DFT results

formula & system & method & result \\
\hline
titanium diselenide & sheet, two layers, parallel, Se over Se & optB88-vdW & DOS near E$_F$ (about ±0.2 eV) 0.285 states/eV per atom \\
tantalum(IV) sulfide & sheet, two layers, turned 180°, S over Ta & rev-vdW-DF2 & DOS near E$_F$ (about ±0.2 eV) 0.757 states/eV per atom; bilayer binding energy 0.395 J/m^2 \\
HfTe2 & sheet, two layers, parallel, Te over Hf & DFT (LDA) & DOS near E$_F$ (about ±0.2 eV) 0.274 states/eV per atom \\
tantalum diselenide & sheet, two layers, parallel, Se over Se & PBE+D3(BJ) & DOS near E$_F$ (about ±0.2 eV) 0.801 states/eV per atom; bilayer binding energy 0.376 J/m^2 \\
TaSTe & sheet, two layers, turned 180°, S over Te & DFT (LDA) & DOS near E$_F$ (about ±0.2 eV) 0.709 states/eV per atom \\
Ti$_2$Te$_2$P & sheet, two layers, turned 180°, Te over Te & r²SCAN+D3(BJ) & DOS near E$_F$ (about ±0.2 eV) 0.397 states/eV per atom; bilayer binding energy 0.303 J/m^2 \\
NbOS & sheet, two layers, turned 180°, O over a hollow & DFT (LDA) & DOS near E$_F$ (about ±0.2 eV) 1.189 states/eV per atom \\
niobium disulphide & sheet, two layers, parallel, S over a hollow & vdW-DF-cx & DOS near E$_F$ (about ±0.2 eV) 0.840 states/eV per atom \\
silicon ditelluride & sheet, two layers, turned 180°, Te over Te & DFT (LDA) & DOS near E$_F$ (about ±0.2 eV) 0.461 states/eV per atom \\
NbSeTe & sheet, two layers, turned 180°, Se over Te & SCAN & DOS near E$_F$ (about ±0.2 eV) 0.971 states/eV per atom \\
NbNBr & sheet, two layers, turned 180°, Br over N & MS2 & DOS near E$_F$ (about ±0.2 eV) 1.163 states/eV per atom \\
cobalt dioxide & sheet & rev-vdW-DF2 & DOS near E$_F$ (about ±0.2 eV) 0.757 states/eV per atom; DOS spin polarization near E$_F$ -74.90 %; highest spin magnetic moment among all atomic sites 0.755 μB \\
PtNiSe2 & sheet, two layers, parallel, Se over Ni & optB88-vdW & DOS near E$_F$ (about ±0.2 eV) 0.644 states/eV per atom \\
Al$_2$GeI$_2$ & sheet, two layers, parallel, I over I & PBE+D3(BJ) & DOS near E$_F$ (about ±0.2 eV) 0.211 states/eV per atom; bilayer binding energy 0.193 J/m^2 \\
ferrous bromide & sheet & DFT (PBE) & DOS near E$_F$ (about ±0.2 eV) 0.865 states/eV per atom; DOS spin polarization near E$_F$ -100 %; highest spin magnetic moment among all atomic sites 3.385 μB \\
B$_2$CTe & sheet, two layers, turned 180°, B over B & DFT (LDA) & DOS near E$_F$ (about ±0.2 eV) 0.215 states/eV per atom; bilayer binding energy 0.418 J/m^2 \\
CrPI & sheet, two layers, turned 180°, P over Cr & rSCAN & DOS near E$_F$ (about ±0.2 eV) 0.473 states/eV per atom; DOS spin polarization near E$_F$ 99.95 %; highest spin magnetic moment among all atomic sites 2.623 μB \\
CoTe2 & sheet, two layers, parallel, Te over Te & DFT (r2SCAN) & DOS near E$_F$ (about ±0.2 eV) 0.533 states/eV per atom \\
TiSeTe & sheet, two layers, turned 180°, Se over Te & LDA (VWN) & DOS near E$_F$ (about ±0.2 eV) 0.442 states/eV per atom \\
NbNI & sheet, two layers, parallel, I over Nb & PBE+D3(BJ) & DOS near E$_F$ (about ±0.2 eV) 0.560 states/eV per atom; bilayer binding energy 0.496 J/m^2 \\
vanadium ditelluride & sheet, two layers, parallel, Te over a deeper Te & PW91 & DOS near E$_F$ (about ±0.2 eV) 0.601 states/eV per atom; DOS spin polarization near E$_F$ 10.61 %; highest spin magnetic moment among all atomic sites 1.155 μB \\
vanadium disulfide & sheet, two layers, turned 180°, S over S & DFT (PBEsol) & DOS near E$_F$ (about ±0.2 eV) 0.688 states/eV per atom \\
VSSe & sheet, two layers, turned 180°, Se over V & revPBE & DOS near E$_F$ (about ±0.2 eV) 0.496 states/eV per atom; DOS spin polarization near E$_F$ -1.64 %; highest spin magnetic moment among all atomic sites 0.806 μB \\
GeSb2S4 & sheet, two layers, turned 180°, S over a deeper S & DFT (LDA) & DOS near E$_F$ (about ±0.2 eV) 0.131 states/eV per atom \\